Calculated properties

- melt-quenched amorphous InGaZnO₄ (quench rate 270 K/ps), O atom (neighbours Zn at 2.03 Å (which has 5 O), In at 2.09 Å (4 O), Zn at 2.20 Å (5 O), In at 2.21 Å (6 O); 3.37 Å from the defect) at an O vacancy holding one H (charge 0; as H on metal; the missing O was bonded to 1 In, 1 Ga and 2 Zn; nearest metals Ga at 1.8 Å, Zn at 1.9 Å, Zn at 2.2 Å, In at 2.4 Å and Zn at 3.4 Å): HSE06 on r²SCAN geometries (remark: a learned potential made the glass; it may ionize in a larger cell; this form is never the stable one in HSE06) s-orbital spin population in the atom's PAW sphere 0.004 electrons, p contribution to the atom's net spin in its projector augmented-wave (PAW) sphere 0.047 electrons
- a-GaZnO (Ga:Zn = 1:1), Zn atom (neighbours O at 1.94, 2.02, 2.18 and 2.22 Å; nearest metal Zn at 2.78 Å; 3.61 Å from the defect) at an O vacancy holding one H (charge 0; as H on metal; the missing O was bonded to 1 Ga and 3 Zn; nearest metals Zn at 1.7 Å, Zn at 2.0 Å, Ga at 2.2 Å, Zn at 2.7 Å and Zn at 3.0 Å): HSE06 on r²SCAN geometries (remark: a learned potential made the glass; it may ionize in a larger cell; this form is never the stable one in HSE06) s-orbital spin population in the atom's PAW sphere 0.073 electrons, p contribution to the atom's net spin in its projector augmented-wave (PAW) sphere 0.042 electrons, l = 2 spin population in the atom's PAW augmentation sphere 0.009 electrons
- a-GaZnO (Ga:Zn = 2:1), O atom (neighbours Ga at 1.80 Å (which has 4 O), Ga at 1.94 Å (5 O), Ga at 1.97 Å (3 O); 2.9 Å from the defect) at an O vacancy with one H 3.0 Å away (charge 0; as H on metal; the missing O was bonded to 2 Ga and 2 Zn; the metals nearest to the vacant site are Ga at 1.9 Å, Zn at 2.1 Å, Ga at 2.1 Å, Zn at 3.2 Å and Ga at 3.2 Å): LAK on r²SCAN geometries (remark: a learned potential made the glass; this form is never the stable one in HSE06) s-orbital spin population in the atom's PAW sphere 0.004 electrons, p contribution to the atom's net spin in its projector augmented-wave (PAW) sphere 0.048 electrons
- a-In–Ga–Zn–O with cation ratio In:Ga:Zn = 2:3:1, O atom (neighbours Ga at 1.80 Å (which has 3 O), Ga at 1.81 Å (4 O); 3.23 Å from the defect) at an O vacancy holding one H (charge 0; as H on metal; the missing O was bonded to 2 In, 1 Ga and 1 Zn; nearest metals In at 2.0 Å, Zn at 2.2 Å, Ga at 2.4 Å, In at 2.9 Å and Ga at 3.5 Å): r²SCAN (remark: a learned potential made the glass; it may ionize in a larger cell; this form is never the stable one in HSE06) s-orbital spin population in the atom's PAW sphere 0.003 electrons, p contribution to the atom's net spin in its projector augmented-wave (PAW) sphere 0.049 electrons
- a-GaZnO (Ga:Zn = 1:5), O atom (neighbours Zn at 1.94 Å (which has 3 O), Zn at 1.95 Å (4 O), Zn at 1.98 Å (4 O), Zn at 2.02 Å (4 O); 2.9 Å from the defect) at an O vacancy holding one H (charge 0; as H on metal; the missing O was bonded to 1 Ga and 2 Zn; nearest metals Ga at 1.6 Å, Zn at 1.9 Å, Zn at 1.9 Å, Zn at 2.9 Å and Ga at 3.2 Å): LAK on r²SCAN geometries (remark: a learned potential made the glass; it may ionize in a larger cell; this form is never the stable one in HSE06) s-orbital spin population in the atom's PAW sphere 0.006 electrons, p contribution to the atom's net spin in its projector augmented-wave (PAW) sphere 0.057 electrons
- amorphous In-Ga-Zn oxide (In:Ga:Zn = 5:1:6), Zn atom (neighbours O at 1.90, 1.93 and 1.94 Å; nearest metal In at 2.75 Å; 1.9 Å from the defect) at an O vacancy holding one H (charge 0; as H on metal; the missing O was bonded to 2 In and 2 Zn; nearest metals Zn at 1.9 Å, In at 2.0 Å, In at 2.0 Å, Zn at 2.3 Å and Zn at 3.1 Å): LAK on r²SCAN geometries (remark: a learned potential made the glass; it may ionize in a larger cell; this form is never the stable one in HSE06) s-orbital spin population in the atom's PAW sphere 0.034 electrons, p contribution to the atom's net spin in its projector augmented-wave (PAW) sphere 0.049 electrons, l = 2 spin population in the atom's PAW augmentation sphere 0.008 electrons
- a-In–Ga–Zn–O with cation ratio In:Ga:Zn = 4:1:1, In atom (neighbours O at 2.07, 2.08, 2.12, 2.24 and 2.34 Å; nearest metal Zn at 3.00 Å; 2.47 Å from the defect) at an O vacancy with one H 3.5 Å away (charge 0; as H on metal; the missing O was bonded to 2 In, 1 Ga and 1 Zn; the metals nearest to the vacant site are Zn at 1.9 Å, In at 1.9 Å, Zn at 2.7 Å, In at 2.7 Å and In at 3.5 Å): HSE06 on r²SCAN geometries (remark: a learned potential made the glass; it may ionize in a larger cell; this form is never the stable one in HSE06) s-orbital spin population in the atom's PAW sphere 0.002 electrons, p contribution to the atom's net spin in its projector augmented-wave (PAW) sphere 0.002 electrons, l = 2 spin population in the atom's PAW augmentation sphere 0.001 electrons
- non-crystalline Ga₂O₃, Ga atom (neighbours O at 1.85, 1.89 and 1.95 Å; H at 1.67 Å; nearest metal Ga at 2.95 Å; 1.52 Å from the defect) at an O vacancy holding one H (charge 0; as H on metal; the missing O was bonded to 3 Ga; nearest metals Ga at 1.5 Å, Ga at 1.7 Å, Ga at 2.7 Å, Ga at 2.8 Å and Ga at 3.4 Å): HSE06 on r²SCAN geometries (remark: a learned potential made the glass; this form is never the stable one in HSE06) s-orbital spin population in the atom's PAW sphere 0.002 electrons, p contribution to the atom's net spin in its projector augmented-wave (PAW) sphere 0.023 electrons, l = 2 spin population in the atom's PAW augmentation sphere 0.018 electrons
- amorphous Ga-Zn oxide (Ga:Zn = 1:2), Ga atom (neighbours O at 1.82, 1.82 and 1.88 Å; H at 1.58 Å; nearest metal Zn at 3.07 Å; 1.58 Å from the defect) at an O vacancy holding one H (charge 0; as H on metal; the missing O was bonded to 2 Ga and 1 Zn; nearest metals Ga at 1.7 Å, Ga at 2.0 Å, Zn at 2.1 Å, Zn at 2.5 Å and Zn at 3.4 Å): r²SCAN (remark: a learned potential made the glass; this form is never the stable one in HSE06) s-orbital spin population in the atom's PAW sphere 0.015 electrons, p contribution to the atom's net spin in its projector augmented-wave (PAW) sphere 0.021 electrons, l = 2 spin population in the atom's PAW augmentation sphere 0.004 electrons
- a-InGaO (In:Ga = 3:1), H atom (neighbours In at 1.87 Å (which has 5 O), In at 1.92 Å (5 O); nearest O at 2.31 and 2.58 Å) at an O vacancy with one H 3.2 Å away (charge 0; as H on metal; the missing O was bonded to 4 In; the metals nearest to the vacant site are In at 1.9 Å, In at 2.0 Å, In at 2.4 Å, In at 3.8 Å and In at 3.8 Å): HSE06 on r²SCAN geometries (remark: a learned potential made the glass; it may ionize in a larger cell; this form is never the stable one in HSE06) s-orbital spin population in the atom's PAW sphere 0.005 electrons
- a-InGaO (In:Ga = 1:5), O atom (neighbours Ga at 1.96 Å (which has 4 O), Ga at 1.98 Å (5 O), Ga at 2.07 Å (6 O), In at 2.28 Å (5 O); 2.75 Å from the defect) at an O vacancy holding one H (charge 0; as H on metal; the missing O was bonded to 3 Ga; nearest metals Ga at 1.8 Å, Ga at 2.1 Å, Ga at 2.1 Å, In at 3.2 Å and Ga at 3.4 Å): LAK on r²SCAN geometries (remark: a learned potential made the glass; it may ionize in a larger cell; this form is never the stable one in HSE06) s-orbital spin population in the atom's PAW sphere 0.006 electrons, p contribution to the atom's net spin in its projector augmented-wave (PAW) sphere 0.038 electrons
- amorphous In-Ga oxide (In:Ga = 1:1), Ga atom (neighbours O at 1.83, 1.86, 1.87 and 1.90 Å; nearest metal In at 3.12 Å; 5.82 Å from the defect) at an O vacancy holding one H (charge 0; as H on metal; the missing O was bonded to 1 In and 2 Ga; nearest metals Ga at 1.8 Å, In at 2.1 Å, Ga at 2.8 Å, In at 3.5 Å and Ga at 3.7 Å): LAK on r²SCAN geometries (remark: a learned potential made the glass; it may ionize in a larger cell; this form is never the stable one in HSE06) s-orbital spin population in the atom's PAW sphere 0.005 electrons, p contribution to the atom's net spin in its projector augmented-wave (PAW) sphere 0.003 electrons, l = 2 spin population in the atom's PAW augmentation sphere 0.000 electrons
- amorphous In-Ga oxide (In:Ga = 2:1), In atom (neighbours O at 2.04, 2.10, 2.11 and 2.14 Å; nearest metal Ga at 3.38 Å; 4.35 Å from the defect) at an O vacancy (charge +1; the missing O was bonded to 2 In and 1 Ga; nearest metals In at 2.0 Å, Ga at 2.0 Å, In at 2.0 Å, In at 3.5 Å and In at 3.9 Å): HSE06 on r²SCAN geometries (remark: a learned potential made the glass; the structure isn't a minimum in HSE06; it may ionize in a larger cell; this form is never the stable one in HSE06) s-orbital spin population in the atom's PAW sphere 0.004 electrons, p contribution to the atom's net spin in its projector augmented-wave (PAW) sphere 0.001 electrons, l = 2 spin population in the atom's PAW augmentation sphere 0.000 electrons
- a-In–Ga–Zn–O with cation ratio In:Ga:Zn = 2:1:1, H atom (neighbours Zn at 1.67 Å (which has 3 O), In at 1.83 Å (4 O); nearest O at 2.32 and 2.72 Å) at an O vacancy with one H 3.4 Å away (charge 0; as H on metal; the missing O was bonded to 3 In and 1 Zn; the metals nearest to the vacant site are Ga at 1.7 Å, In at 1.8 Å, In at 2.3 Å, Zn at 2.9 Å and In at 3.6 Å): HSE06 on r²SCAN geometries (remark: a learned potential made the glass; this form is never the stable one in HSE06) s-orbital spin population in the atom's PAW sphere 0.002 electrons
- a-In–Ga–Zn–O with cation ratio In:Ga:Zn = 1:3:6, In atom (neighbours O at 2.08, 2.21, 2.25, 2.26 and 2.53 Å; nearest metal Zn at 2.81 Å; 1.16 Å from the defect) with the most spin in its sphere at an O vacancy with one H 2.8 Å away (charge 0; as H on metal; the missing O was bonded to 2 In, 1 Ga and 1 Zn; the metals nearest to the vacant site are In at 1.2 Å, Zn at 1.9 Å, Ga at 2.5 Å, In at 3.2 Å and Zn at 3.4 Å): LAK on r²SCAN geometries (remark: a learned potential made the glass; it may ionize in a larger cell; this form is never the stable one in HSE06) s-orbital spin population in the atom's PAW sphere 0.142 electrons, p contribution to the atom's net spin in its projector augmented-wave (PAW) sphere 0.071 electrons, l = 2 spin population in the atom's PAW augmentation sphere 0.001 electrons
- a-In–Ga–Zn–O with cation ratio In:Ga:Zn = 4:2:3, In atom (neighbours O at 2.11, 2.11, 2.19 and 2.29 Å; nearest metal Zn at 3.28 Å; 2.32 Å from the defect) with the most spin in its sphere at an O vacancy holding one H (charge 0; as H on metal; the missing O was bonded to 3 In; nearest metals In at 2.1 Å, In at 2.2 Å, In at 2.3 Å, Ga at 3.0 Å and Zn at 3.4 Å): r²SCAN (remark: a learned potential made the glass; it may ionize in a larger cell; this form is never the stable one in HSE06) s-orbital spin population in the atom's PAW sphere 0.174 electrons, p contribution to the atom's net spin in its projector augmented-wave (PAW) sphere 0.046 electrons, l = 2 spin population in the atom's PAW augmentation sphere 0.000 electrons
- amorphous In-Ga-Zn oxide (In:Ga:Zn = 1:1:4), In atom (neighbours O at 2.06, 2.08 and 2.08 Å; nearest metal In at 3.27 Å; 2.82 Å from the defect) with the most spin in its sphere at an O vacancy holding one H (charge 0; as H on metal; the missing O was bonded to 1 Ga and 2 Zn; nearest metals Ga at 1.9 Å, Zn at 2.0 Å, Zn at 2.3 Å, In at 2.8 Å and Zn at 3.5 Å): LAK on r²SCAN geometries (remark: a learned potential made the glass; it may ionize in a larger cell; this form is never the stable one in HSE06) s-orbital spin population in the atom's PAW sphere 0.158 electrons, p contribution to the atom's net spin in its projector augmented-wave (PAW) sphere 0.088 electrons, l = 2 spin population in the atom's PAW augmentation sphere -0.002 electrons